Simulation summary

transition-state theory on rev-vdW-DF2//r2SCAN+rVV10 run on (101)-oriented alpha-cristobalite SiO2 with a silanol number of 4.9 OH/nm2 (all single silanols), reaction O-AlEt2* + N2H4 → O-AlEt(NHNH2)* + C2H6 (co-reactant's ligand exchange; following O-H* + AlEt3 → O-AlEt2* + C2H6; the grafted Al is bonded to one O and one OH of the surface), cell area 1.63 nm² (remark: r2SCAN+rVV10 missed its lab check on barriers) finished: log10 of the rate constant of crossing the barrier in s⁻¹ (from the adsorbed state, 100 °C) = 4.3, log10 of the rate constant of crossing the barrier in s⁻¹ (from the adsorbed state, 200 °C) = 6.0, log10 of the rate constant of crossing the barrier in s⁻¹ (from the adsorbed state, 300 °C) = 7.1, log10 of the rate constant of crossing the barrier in s⁻¹ (from the adsorbed state, 400 °C) = 7.9